DFT results

When P at the Te position in Cu₂AlTeSe₂ in Cm (substitution level 1/6) is calculated with r2SCAN meta-GGA, the a-axis lattice constant is 6.858 angstrom, the unit cell dimension b is 11.82 angstrom, the lattice parameter c is 6.654 angstrom, the mean dopant–neighbour distance over the 4 closest atoms is 2.313 angstrom and the volumetric strain based on volume per atom is -2.054 %. We ran vdW-DF-C09 on Ti₂BiSb in P2₁ (remark: doubtful: it includes the strain energy of another functional's geometry) and found that its mixing energy relative to TiBi and TiSb in the P213 structure is 7.012 meV atom⁻¹. When Ag2SnSe3 in Fdd2 is calculated with MACE-MPA-0 (machine-learned potential), the formation energy from the elements is -0.3 eV atom⁻¹. We ran DFT (PBEsol) on PdNi₅Se₈ in I4̄m2 and found that its D(E) averaged from about 0.4 eV below to about 0.4 eV above EF is 0.591 states/eV per atom. When CrRu₅ in Cm is calculated with SCAN+rVV10, the D(E) averaged from about 0.4 eV below to about 0.4 eV above EF is 0.849 states/eV per atom. We ran r2SCAN meta-GGA on SnGeSi₅C₃ in Cm and found that its atomic volume is 15 A^3/atom. When a neutral P vacancy (site 4 of 4) in GaAl₅P₄As₂ in P3m1 (36-atom host supercell) is calculated with HSE06 hybrid DFT, the theoretical energy of the lowest unoccupied state relative to the highest occupied state is 0.000 eV and the largest atomic spin magnetic moment is 0.071 μ_B. We ran r2SCAN meta-GGA on P at the Se position (site 2 of 2) in a sheet of Mo₂SSe₂Te (substitution level 1/12) and found that its a-axis lattice constant is 3.343 angstrom, its unit cell dimension b is 5.780 angstrom, its thickness d from the bottommost to the topmost atom is 3.590 angstrom, its mean dopant–neighbour distance over the 3 closest atoms is 2.395 angstrom and its change in the in-plane area per atom is 0.205 %.